First-principles data

Zr4MoN5 in No. 166 by PBE -> ΔE_f -1.6 eV/atom